(101) tetragonal Cu₂PdY₃ surface (space group P4/mmm), 9.8 Å thick layer | SCAN+rVV10 | WF 3.58 eV
(001) tetragonal Ir₂Zr surface (space group I4₁/amd), 12.3 Å thick layer | r2SCAN+SOC | WF 4.64 eV
(010) monoclinic PdPtSi₂ surface (space group P2₁/m), 5.3 Å thick layer | r2SCAN+rVV10 | WF 4.82 eV
(101̄0) rhombohedral GaRu₃Sc₄ surface (space group R3̄m), 5.2 Å thick layer | HSE06 hybrid DFT | WF 3.50 eV
HfTiAsP (space group P-3m1), (11-20) surface, 3.6 Å film | rev-vdW-DF2 | WF 4.93 eV
SnNi₅As₂, (001) thin film, thickness ≈ 11 Å, indices referred to the ordered cell, Sb substituted for the outermost As | r2SCAN meta-GGA | WF 4.73 eV
Pd2Ag2Al (space group I4/mmm), (110) surface, 8.2 Å film | HSEsol | WF 4.53 eV
(001) monoclinic FeMn₂ surface (space group C2/m), 11.2 Å thick layer | HSE06 hybrid DFT | WF 4.89 eV
(001) orthorhombic ScGe surface (space group Pnma), 5.4 Å thick layer | GGA-PBEsol | WF 3.67 eV
(112̄0) rhombohedral Ti₂Zr₂CN₃ surface (space group R3m), 7.8 Å thick layer | GGA-PBEsol | WF 3.00 eV
(001) orthorhombic Zn₂Au₂Ti surface (space group Cmcm), 4.3 Å thick layer | GGA-PBEsol | WF 4.55 eV
(100) tetragonal SnNi₂Zr₂ surface (space group P4₂/mnm), 3.5 Å thick layer | GGA-PBEsol | WF 3.78 eV
La2CoAg (space group P21/m), (010) surface, 11.1 Å film | r2SCAN+rVV10 | WF 2.75 eV
RhY₂Si₂, (100) thin film, thickness ≈ 13 Å, indices referred to the ordered cell, Lu substituted for the outermost Y | AM05 | WF 3.26 eV
(101̄0) hexagonal Al₆IrSi₂ surface (space group P6̄2m), 17.3 Å thick layer | GGA-PBEsol | WF 3.89 eV
MgNi2Al (space group Fm-3m), (110) surface, 10.3 Å film | DFT-LDA | WF 4.18 eV